We ran DFT (r2SCAN) on SrCuCrS3 [P21/m] and found that its vibrational free energy (50 K) is 37 meV/atom, its vibrational free energy (100 K) is 34 meV/atom, its vibrational free energy (200 K) is 18 meV/atom, its vibrational free energy (298 K) is -8 meV/atom, its vibrational free energy (600 K) is -130 meV/atom and its vibrational free energy (1000 K) is -351 meV/atom.
We ran r2SCAN+U on cubic Bi$_{12}$VO$_{20}$ [#197] and found that its vibrational free energy (50 K) is 48 meV/atom, its vibrational free energy (100 K) is 44 meV/atom, its vibrational free energy (200 K) is 27 meV/atom, its vibrational free energy (298 K) is 1 meV/atom, its vibrational free energy (600 K) is -117 meV/atom and its vibrational free energy (1000 K) is -331 meV/atom.
We ran r2SCAN+U on CuZnCoF6 [C2/c] and found that its vibrational free energy (50 K) is 49 meV/atom, its vibrational free energy (100 K) is 47 meV/atom, its vibrational free energy (200 K) is 35 meV/atom, its vibrational free energy (298 K) is 14 meV/atom, its vibrational free energy (600 K) is -89 meV/atom and its vibrational free energy (1000 K) is -283 meV/atom.
We ran DFT (r2SCAN) on tetragonal NdZnSbO [#129] and found that its vibrational free energy (50 K) is 33 meV/atom, its vibrational free energy (100 K) is 28 meV/atom, its vibrational free energy (200 K) is 7 meV/atom, its vibrational free energy (298 K) is -24 meV/atom, its vibrational free energy (600 K) is -162 meV/atom and its vibrational free energy (1000 K) is -404 meV/atom.
When tetragonal WGe$_{2}$ [#139] is calculated with DFT (r2SCAN), the vibrational free energy (50 K) is 32 meV/atom, the vibrational free energy (100 K) is 30 meV/atom, the vibrational free energy (200 K) is 13 meV/atom, the vibrational free energy (298 K) is -14 meV/atom, the vibrational free energy (600 K) is -140 meV/atom and the vibrational free energy (1000 K) is -367 meV/atom.
When orthorhombic BaMgSn [#62] is calculated with DFT (r2SCAN), the vibrational free energy (50 K) is 21 meV/atom, the vibrational free energy (100 K) is 14 meV/atom, the vibrational free energy (200 K) is -13 meV/atom, the vibrational free energy (298 K) is -52 meV/atom, the vibrational free energy (600 K) is -214 meV/atom and the vibrational free energy (1000 K) is -490 meV/atom.
When cubic ZnMnCr$_{4}$Se$_{8}$ [#216] is calculated with DFT (r2SCAN), the vibrational free energy (50 K) is 33 meV/atom, the vibrational free energy (100 K) is 29 meV/atom, the vibrational free energy (200 K) is 12 meV/atom, the vibrational free energy (298 K) is -16 meV/atom, the vibrational free energy (600 K) is -145 meV/atom and the vibrational free energy (1000 K) is -375 meV/atom.
We ran DFT (r2SCAN) on D019 MoRh3 [P63/mmc] and found that its vibrational free energy (50 K) is 33 meV/atom, its vibrational free energy (100 K) is 31 meV/atom, its vibrational free energy (200 K) is 16 meV/atom, its vibrational free energy (298 K) is -11 meV/atom, its vibrational free energy (600 K) is -134 meV/atom and its vibrational free energy (1000 K) is -356 meV/atom.